Computed values

When Nd₂Cu₂O₂SeS (space group #99) is calculated with r2SCAN meta-GGA, the electron density-of-states effective mass is 0.39 m0, the conduction-band effective DOS at 300 K is 6.1e+18 cm^-3, the energy separation to the next conduction band is 0.35 eV, the effective mass of holes is 1.1 m0, the valence-band density-of-states effective mass is 2.6 m0 and the effective density of states in the valence band at 300 K is 1e+20 cm^-3. We ran r2SCAN meta-GGA on Sr₂Pd₆As (space group #12) and found that its incompressibility is 101 GPa. We ran r2SCAN meta-GGA on Pd4Pt4Al (space group I4/mmm) and found that its resistivity × MFP, worst axis is 7.39 ×10⁻¹⁶ Ω m². We ran r2SCAN meta-GGA on BaCa2Mg2 (space group P4/mbm) and found that its resistivity × MFP, worst axis is 23.6 ×10⁻¹⁶ Ω m². When TaNb₁₂Sb₃ (space group #47) is calculated with r2SCAN meta-GGA, the stiffness coefficient c44 is 77.2 GPa, the stiffness coefficient c55 is 72.0 GPa and the stiffness coefficient c66 is 78.2 GPa. We ran r2SCAN meta-GGA on Sc₂Pt₂In₃Ga (space group #8) and found that its Sc 3d electron count per atom (filled states) is 1.7, its band center ε_3d − EF of occupied Sc states is -1.96 eV, its Pt 5d electron count per atom (filled states) is 9.0, its band center ε_5d − EF of occupied Pt states is -3.72 eV, its In 5s electron count per atom (filled states) is 1.1 and its band center ε_5s − EF of occupied In states is -6.28 eV. We ran r2SCAN+U on MgCo2V2O8 (space group C2/m) and found that its distance to the convex hull is 19 meV per atom and its density ρ is 4.32 g/cm3. When Tm2Mn2O7 (space group Fd-3m) is calculated with r2SCAN+U, the average QTAIM atomic volume of Tm is 11.7 Å³, the average QTAIM atomic volume of Mn is 6.8 Å³ and the average QTAIM atomic volume of O is 11.6 Å³. We ran r2SCAN meta-GGA on NiAu3Zn6 (space group P21/m) and found that its density of states at the Fermi energy is 0.30 per eV per atom. When Cs2RbAuF6 (space group Fm-3m) is calculated with r2SCAN meta-GGA, the average QTAIM atomic volume of Cs is 37.4 Å³, the average QTAIM atomic volume of Rb is 23.2 Å³, the average QTAIM atomic volume of Au is 14.8 Å³ and the average QTAIM atomic volume of F is 16.7 Å³. When Li3Sc2VO6 (space group P-1) is calculated with r2SCAN+U shifted to the HSE06 gap, the refractive index at 589 nm in a direction 32° from the b axis is 1.88, the 589 nm refractive index along an indicatrix axis inclined at 31° to a is 2.01 and the refractive index at 589 nm in a direction 59° from the b axis is 2.04. We ran r2SCAN meta-GGA on SrScCu₂ (space group #123) and found that its energy width ΔE of the hyperbolic window is 0.00 eV and its average interband contribution to Im(ε) in the 800–2500 nm range is 24. When Sr₂Pd₃InGe₄ (space group #115) is calculated with r2SCAN meta-GGA, the V/N is 20.7 Å3/atom. When Ba₂NdPaAs₄ (space group #10) is calculated with r2SCAN+rVV10, the dNN(Pa–As) is 2.85 Å, the dNN(Nd–As) is 3.02 Å and the dNN(Ba–As) is 3.26 Å. We ran r2SCAN meta-GGA on CuPt₂Se₄ (space group #227) and found that its bare intraband plasma frequency ħω_p is 3.24 eV, its lowest volume plasmon energy Ep is 19.95 eV, its solar absorptance of an opaque sample is 54 %, its daylight transmission at 10 nm thickness is 26 % and its average interband contribution to Im(ε) in the 800–2500 nm range is 11. We ran HSE06 hybrid DFT on RuBrF₄ (space group #1) and found that its computed electronic band gap is 0.43 eV.